tetragonal LaBi2O4Cl (No. 123), +1% biaxial strain in the (001) plane, other dimensions held / PBEsol+D3(BJ)-ATM / electron effective mass: 0.26 m_0
monoclinic GaAlN2 (No. 8), +1.5% biaxial strain in the (100) plane, other dimensions held / GLLB-SC / electron effective mass: 0.25 m_0